Relaxed structures from a DFT study of W(NtBu)2(NMe2)2 adsorbed on bare wurtzite ZnO(10-10)

They can include metastable forms and reference structures, such as a clean host or a free molecule. Learned potentials proposed many of the starting structures, and made any amorphous part.

A slab (C12H30N4O88WZn88), relaxed in r2SCAN+rVV10 with the first 88 atoms held:
223
Lattice="14.2002 0 0 -4.99 12.9838 0 0 0 33" pbc="T T F"
O 3.46 1.016 5
O 9.461 2.196 5
O 1.262 3.377 5
O 7.263 4.557 5
O -0.936 5.737 5
O 5.065 6.918 5
O 11.066 8.098 5
O 2.867 9.278 5
O 8.868 10.459 5
O 0.668 11.639 5
O 6.67 12.819 5
Zn 12.986 1.065 5.344
Zn 4.787 2.246 5.344
Zn 10.788 3.426 5.344
Zn 2.588 4.606 5.344
Zn 8.589 5.787 5.344
Zn 0.39 6.967 5.344
Zn 6.391 8.148 5.344
Zn -1.808 9.328 5.344
Zn 4.193 10.508 5.344
Zn -4.006 11.688 5.344
Zn 1.995 12.869 5.344
Zn 10.117 0.603 5.815
Zn 1.917 1.783 5.815
Zn 7.918 2.964 5.815
Zn -0.281 4.144 5.815
Zn 5.72 5.324 5.815
Zn -2.479 6.505 5.815
Zn 3.522 7.685 5.815
Zn 9.523 8.865 5.815
Zn 1.324 10.046 5.815
Zn 7.325 11.226 5.815
Zn -0.875 12.406 5.815
O 0.483 0.443 5.964
O 6.484 1.623 5.964
O 12.485 2.803 5.964
O 4.286 3.984 5.964
O 10.287 5.164 5.964
O 2.088 6.344 5.964
O 8.089 7.525 5.964
O -0.11 8.705 5.964
O 5.891 9.885 5.964
O -2.308 11.066 5.964
O 3.693 12.246 5.964
O 10.58 1.04 7.765
O 2.381 2.22 7.765
O 8.382 3.401 7.765
O 0.182 4.581 7.765
O 6.184 5.761 7.765
O -2.016 6.942 7.765
O 3.985 8.122 7.765
O 9.986 9.303 7.765
O 1.787 10.483 7.765
O 7.788 11.663 7.765
O -0.411 12.844 7.765
Zn 0.013 0.011 7.878
Zn 6.014 1.191 7.878
Zn 12.015 2.372 7.878
Zn 3.816 3.552 7.878
Zn 9.817 4.732 7.878
Zn 1.617 5.912 7.878
Zn 7.619 7.093 7.878
Zn -0.581 8.273 7.878
Zn 5.42 9.454 7.878
Zn -2.779 10.634 7.878
Zn 3.222 11.814 7.878
Zn 3.03 0.621 8.675
Zn 9.03 1.801 8.675
Zn 0.831 2.982 8.675
Zn 6.832 4.162 8.675
Zn -1.367 5.343 8.675
Zn 4.634 6.523 8.675
Zn 10.635 7.703 8.675
Zn 2.436 8.883 8.675
Zn 8.437 10.064 8.675
Zn 0.238 11.244 8.675
Zn 6.239 12.425 8.675
O 7.588 0.453 8.758
O -0.611 1.634 8.758
O 5.39 2.814 8.758
O 11.391 3.994 8.758
O 3.191 5.175 8.758
O 9.192 6.355 8.758
O 0.993 7.535 8.758
O 6.994 8.716 8.758
O -1.205 9.896 8.758
O 4.796 11.076 8.758
O -3.403 12.257 8.758
O -3.121 8.129 10.548
O 0.702 11.682 10.542
Zn 7.132 0.042 10.64
O 3.496 1.041 10.564
Zn 13.126 1.206 10.634
O 9.491 2.211 10.562
Zn 4.936 2.399 10.646
O 1.291 3.42 10.556
Zn 10.94 3.557 10.641
O 7.287 4.584 10.558
Zn 2.736 4.768 10.648
O -0.92 5.771 10.554
Zn 8.731 5.936 10.641
O 5.085 6.953 10.561
Zn 0.525 7.109 10.636
Zn 6.54 8.295 10.643
O 2.879 9.316 10.564
Zn -1.678 9.453 10.622
O 8.911 10.46 10.571
Zn 4.335 10.65 10.641
Zn -3.852 11.81 10.64
O 6.7 12.836 10.563
Zn 10.113 0.588 11.441
Zn 1.917 1.793 11.418
Zn 7.931 2.976 11.446
Zn -0.286 4.158 11.438
Zn 5.732 5.343 11.45
Zn 11.676 6.503 11.44
Zn 3.512 7.695 11.437
Zn 7.337 11.206 11.436
Zn -0.865 12.39 11.443
O 0.492 0.448 11.521
O 10.269 5.145 11.533
O -0.113 8.73 11.542
Zn 9.535 8.837 11.511
Zn 1.311 10.081 11.454
O 6.489 1.64 11.56
O 12.495 2.804 11.559
O 4.291 4.007 11.555
O 2.074 6.364 11.569
O 8.077 7.528 11.552
O 5.883 9.894 11.555
O -2.294 11.047 11.567
O 3.68 12.247 11.562
O 2.374 2.256 13.335
O -2.001 6.937 13.279
O -0.408 12.801 13.335
Zn 0.006 0.021 13.442
O 10.572 1.018 13.358
O 8.395 3.41 13.363
O 0.191 4.593 13.357
O 6.223 5.777 13.364
O 3.985 8.132 13.352
Zn -0.566 8.24 13.409
O 10.011 9.281 13.394
O 1.716 10.491 13.359
O 7.788 11.649 13.352
Zn 6.005 1.181 13.489
Zn 12.007 2.361 13.503
Zn 3.815 3.589 13.5
Zn 9.828 4.79 13.498
Zn 1.619 5.943 13.523
Zn 7.703 7.114 13.521
Zn 5.443 9.455 13.503
Zn -2.791 10.637 13.47
Zn 3.191 11.805 13.494
Zn 2.915 0.526 13.91
Zn -1.536 5.21 13.928
Zn 8.871 1.659 13.959
Zn 0.661 2.844 13.953
Zn 6.681 4.015 13.953
Zn 4.522 6.4 13.962
Zn 2.299 8.777 13.959
Zn 8.329 9.921 14.021
Zn 6.079 12.253 13.957
O -3.402 12.271 14.228
O 7.548 0.423 14.338
O 13.561 1.591 14.322
O 5.352 2.783 14.309
O 11.358 3.958 14.307
O 3.178 5.188 14.328
O 9.266 6.403 14.3
O 6.978 8.695 14.336
O 4.737 11.039 14.323
Zn 0.15 11.2 14.278
O 0.961 7.554 14.35
Zn 10.684 7.674 14.361
O -1.293 9.755 14.456
H -0.76 6.938 15.788
H 9.006 11.688 15.759
H -2.157 5.835 16.109
N -2.618 7.912 16.183
N 0.09 11.181 16.263
H 2.212 11.263 16.319
C -1.675 6.793 16.374
H 1.515 9.62 16.37
H -1.009 12.973 16.443
H 1.406 0.376 16.549
W -1.577 9.772 16.545
H 5.746 0.183 16.566
H 8.602 10.228 16.724
C 1.388 10.654 16.712
N -2.961 10.802 16.818
C 8.877 11.286 16.767
C -0.092 12.524 16.832
H 10.006 6.705 16.917
H 9.689 8.443 16.962
C 10.455 7.685 17.114
H 8.06 11.825 17.254
H -1.376 6.717 17.425
C -4.007 11.487 17.536
C 1.311 0 17.57
H 1.455 10.643 17.804
H -0.175 12.486 17.926
H 2.239 0.176 18.115
H 0.505 0.544 18.067
N -0.934 9.231 18.098
H 10.787 7.726 18.157
H 0.638 7.145 18.729
H 1.616 8.612 18.815
H 9.811 9.882 18.947
C -4.131 10.942 18.96
C 0.822 8.051 19.309
C -0.459 8.89 19.411
H -3.185 11.058 19.488
H 9.293 11.483 19.506
H -1.73 7.138 19.652
H 0.597 10.772 19.715
C -1.533 8.086 20.156
H -2.464 8.652 20.21
C -0.179 10.178 20.199
H 1.17 7.763 20.303
H -1.082 10.786 20.268
H -1.196 7.868 21.171
H 0.156 9.935 21.209

A slab (C12H30N4O88WZn88), relaxed in r2SCAN+rVV10 with the first 88 atoms held:
223
Lattice="14.2002 0 0 -4.99 12.9838 0 0 0 33" pbc="T T F"
O 3.46 1.016 5
O 9.461 2.196 5
O 1.262 3.377 5
O 7.263 4.557 5
O -0.936 5.737 5
O 5.065 6.918 5
O 11.066 8.098 5
O 2.867 9.278 5
O 8.868 10.459 5
O 0.668 11.639 5
O 6.67 12.819 5
Zn 12.986 1.065 5.344
Zn 4.787 2.246 5.344
Zn 10.788 3.426 5.344
Zn 2.588 4.606 5.344
Zn 8.589 5.787 5.344
Zn 0.39 6.967 5.344
Zn 6.391 8.148 5.344
Zn -1.808 9.328 5.344
Zn 4.193 10.508 5.344
Zn -4.006 11.688 5.344
Zn 1.995 12.869 5.344
Zn 10.117 0.603 5.815
Zn 1.917 1.783 5.815
Zn 7.918 2.964 5.815
Zn -0.281 4.144 5.815
Zn 5.72 5.324 5.815
Zn -2.479 6.505 5.815
Zn 3.522 7.685 5.815
Zn 9.523 8.865 5.815
Zn 1.324 10.046 5.815
Zn 7.325 11.226 5.815
Zn -0.875 12.406 5.815
O 0.483 0.443 5.964
O 6.484 1.623 5.964
O 12.485 2.803 5.964
O 4.286 3.984 5.964
O 10.287 5.164 5.964
O 2.088 6.344 5.964
O 8.089 7.525 5.964
O -0.11 8.705 5.964
O 5.891 9.885 5.964
O -2.308 11.066 5.964
O 3.693 12.246 5.964
O 10.58 1.04 7.765
O 2.381 2.22 7.765
O 8.382 3.401 7.765
O 0.182 4.581 7.765
O 6.184 5.761 7.765
O -2.016 6.942 7.765
O 3.985 8.122 7.765
O 9.986 9.303 7.765
O 1.787 10.483 7.765
O 7.788 11.663 7.765
O -0.411 12.844 7.765
Zn 0.013 0.011 7.878
Zn 6.014 1.191 7.878
Zn 12.015 2.372 7.878
Zn 3.816 3.552 7.878
Zn 9.817 4.732 7.878
Zn 1.617 5.912 7.878
Zn 7.619 7.093 7.878
Zn -0.581 8.273 7.878
Zn 5.42 9.454 7.878
Zn -2.779 10.634 7.878
Zn 3.222 11.814 7.878
Zn 3.03 0.621 8.675
Zn 9.03 1.801 8.675
Zn 0.831 2.982 8.675
Zn 6.832 4.162 8.675
Zn -1.367 5.343 8.675
Zn 4.634 6.523 8.675
Zn 10.635 7.703 8.675
Zn 2.436 8.883 8.675
Zn 8.437 10.064 8.675
Zn 0.238 11.244 8.675
Zn 6.239 12.425 8.675
O 7.588 0.453 8.758
O -0.611 1.634 8.758
O 5.39 2.814 8.758
O 11.391 3.994 8.758
O 3.191 5.175 8.758
O 9.192 6.355 8.758
O 0.993 7.535 8.758
O 6.994 8.716 8.758
O -1.205 9.896 8.758
O 4.796 11.076 8.758
O -3.403 12.257 8.758
O -3.105 8.112 10.548
O 0.706 11.683 10.541
Zn 7.139 0.041 10.641
O 3.494 1.044 10.564
Zn 13.144 1.208 10.649
O 9.493 2.222 10.56
Zn 4.939 2.395 10.645
O 1.282 3.405 10.564
Zn 10.943 3.57 10.646
O 7.29 4.576 10.559
Zn 2.737 4.741 10.635
O -0.935 5.781 10.57
Zn 8.742 5.92 10.641
O 5.09 6.944 10.557
Zn 0.51 7.121 10.641
Zn 6.532 8.296 10.639
O 2.876 9.32 10.564
Zn -1.683 9.457 10.622
O 8.901 10.476 10.555
Zn 4.332 10.657 10.642
Zn -3.865 11.822 10.635
O 6.705 12.849 10.56
Zn 10.124 0.606 11.443
Zn 1.916 1.781 11.436
Zn -0.298 4.16 11.438
Zn 5.731 5.333 11.445
Zn 3.513 7.689 11.417
Zn 9.517 8.824 11.442
Zn 1.295 10.07 11.447
Zn 7.336 11.224 11.435
Zn -0.852 12.403 11.448
Zn 7.934 2.973 11.455
O 2.082 6.354 11.516
Zn 11.689 6.52 11.509
O 8.067 7.514 11.533
O 5.889 9.903 11.545
O -2.293 11.072 11.542
O 0.492 0.435 11.57
O 6.49 1.637 11.565
O 12.489 2.802 11.563
O 4.289 3.997 11.56
O 10.283 5.156 11.555
O -0.137 8.731 11.567
O 3.692 12.26 11.561
O 0.186 4.593 13.349
O 4.006 8.115 13.328
O 9.988 9.31 13.284
O 1.733 10.5 13.341
O 10.577 1.036 13.365
O 2.379 2.224 13.356
O 8.409 3.42 13.369
O 6.218 5.757 13.36
Zn 1.643 5.918 13.443
O -2.027 6.964 13.389
Zn -2.814 10.652 13.409
O 7.785 11.662 13.359
O -0.418 12.786 13.35
Zn 0.024 0.003 13.521
Zn 5.995 1.169 13.489
Zn 12.015 2.382 13.515
Zn 3.819 3.564 13.505
Zn 9.848 4.802 13.526
Zn 7.691 7.095 13.497
Zn -0.58 8.267 13.472
Zn 5.438 9.457 13.487
Zn 3.199 11.819 13.492
Zn 2.328 8.787 13.914
Zn 8.301 9.902 13.932
Zn 2.897 0.489 13.952
Zn 8.872 1.666 13.966
Zn 0.67 2.852 13.956
Zn 6.688 4.003 13.958
Zn -1.507 5.239 14.011
Zn 4.517 6.383 13.955
Zn 6.073 12.267 13.956
O 1.007 7.542 14.225
O 7.548 0.43 14.34
O 13.568 1.603 14.328
O 5.358 2.773 14.32
O 11.381 3.979 14.337
O 3.171 5.17 14.318
O 9.254 6.416 14.302
O 6.966 8.679 14.307
O 4.74 11.039 14.313
Zn 0.179 11.175 14.279
O -3.402 12.221 14.348
Zn 10.621 7.742 14.361
O -1.352 9.826 14.455
H 0.378 5.845 15.796
H 10.047 10.506 15.819
H 8.883 9.157 16.122
N -3.262 8.603 16.186
H 5.227 0.311 16.275
N 0.11 11.172 16.263
H -1.423 12.63 16.313
C 9.861 9.591 16.393
H 2.144 7.401 16.521
W -1.356 9.56 16.549
H 1.872 10.037 16.504
H 2.103 11.796 16.602
C -0.396 12.491 16.673
H -1.069 5.525 16.806
C -0.001 5.757 16.817
N -0.376 8.141 16.824
H 11.399 6.684 16.945
H 9.674 7.071 16.92
C 1.434 10.968 16.868
C 10.673 7.478 17.111
H 0.516 4.931 17.311
H 9.801 9.88 17.448
C 0.275 7.078 17.551
C 1.785 7.339 17.55
H -0.425 12.583 17.764
H 2.303 6.518 18.05
H 1.369 10.904 17.962
H 2.015 8.267 18.076
N -1.873 10.226 18.1
H 10.738 7.799 18.155
H -3.952 11.817 18.73
H -2.476 12.785 18.78
H -1.32 6.813 18.997
C -0.247 7.011 18.987
C -3.037 12.004 19.294
C -2.204 10.721 19.409
H 0.259 6.215 19.538
H -0.067 7.959 19.495
H 10.242 9.459 19.676
H -0.32 11.778 19.692
H -2.445 8.728 20.239
C -3.008 9.66 20.173
C -0.911 11.006 20.186
H -0.304 10.103 20.259
H -3.311 12.372 20.285
H -3.221 10.012 21.185
H -1.149 11.35 21.195
